Computed values

[PET-OMat-S (machine-learned potential)] ordered Y3Sc0.5In0.5N4 (R-3m), -2% equibiaxial strain in (10-10): energy relative to the unstrained cell = 12.63 meV/atom, mean in-plane stress, positive in tension = -7.409 GPa
[rev-vdW-DF2] TiMo3Se3Te5 (P3m1), +3% biaxial strain in the (0001) plane, other dimensions held (remark: doubtful): energy relative to the unstrained cell = 19.33 meV/atom